DFT results

According to r²SCAN on HSE06 geometries, Ag at an interstitial site in hexagonal GaN (charge +2, spin 1/2, about Cs symmetry, nucleus: N with 4 Ga at 1.94 to 1.95 Å, 2.76 Å from the atom with the most spin) (remark: in a test radical the isotropic part was over 25% off the all-electron value) has a ¹⁴N Fermi contact hyperfine constant of 8.51 MHz and a dipolar hyperfine coupling T of ¹⁴N (A∥ = A_iso + 2T) of 3.55 MHz.
According to ωB97M-V/SMD//B3LYP-D4, INT3 of HF₂⁻ attack on the Ge-O bond of the Ge(OH)F₂-OGe(OH)₃ cluster model of GeO₂ in aqueous solution (3 further explicit waters, etchant at 1 mol/L, associative path; at this point: adduct) has a Wiberg bond index of the Ge–O bond to the leaving group of 0.69 and a q_IAO(leaving O) of -0.92 e.
At the HSE06 hybrid DFT level, V_O with added N near the a-HfO₂/a-SiO₂ interface (1.5 Å into the a-SiO₂ from interface 1) (remark: one site in one model) shows a total spin magnetic moment (q = +1) of 0.00 μ_B, a shortest bond length of the N atom, to O, charge state +1 of 1.451 Å and an intrinsic atomic orbital (IAO) partial charge of N in charge state +1 of -0.63 e.
According to HSE06 on r²SCAN geometries, (210) cleavage of LiF [Fm-3m] (cut between planes 0.89 Å apart, Li+F terminated on both sides, reconstructed in a 3.99 × 8.92 Å cell) (remark: not checked against measurements) has a relaxed W_sep (two-surface total, lowest-energy r2SCAN geometry found) of 0.961 J m⁻².